When HfO2 (phase not stated) is measured, the electron affinity is 2.7 eV.
Q: What does HSE06 give for HfO₂(100) surface (P4₂/nmc) (terminated by HfO₂ over HfO₂, from the bulk band edges)?
A: The CBM depth below vacuum is 0.28 eV.

Q: What does HSE06 give for BaZn₃B₂O₆F₂(101̄0) surface (P3̄) (terminated by ZnF (out of ZnBF) over O, B (out of ZnBF) and O, from the bulk band edges)?
A: The CBM depth below vacuum is 2.90 eV.

Q: What does HSE06 give for inverse spinel Fe₂MgO₄(110) surface (Imma) (terminated by half a layer of Fe over MgFeO₄, from the bulk band edges)?
A: The CBM depth below vacuum is 3.52 eV.

Q: What does r2SCAN give for Ru₂SrO₆(101̄0) surface (P3̄1m) (terminated by 2 O over Ru, from the bulk band edges)?
A: The CBM depth below vacuum is 5.70 eV.

Task: estimate the r2SCAN+rVV10 result for BiZnSr₂P(100) surface (P2₁/m) (terminated by P over Sr, from the bulk band edges).
Answer: CBM depth below vacuum 2.67 eV

Q: What does r2SCAN+rVV10 give for the (001) surface of C12H8Ag2FeN8 (C2/c) (ending in half a plane of Ag over CH, from the bulk band edges)?
A: The CBM depth below vacuum is 3.27 eV.

Q: What does HSE06 give for SbSiTe₃(101̄4) surface (R3̄) (terminated by Te over Te, Sb and Si, from the bulk band edges)?
A: The CBM depth below vacuum is 4.04 eV.

Q: What does r2SCAN+rVV10 give for InCuTeS(010) surface (Cc) (terminated by InTe over S, from the bulk band edges)?
A: The CBM depth below vacuum is 4.47 eV.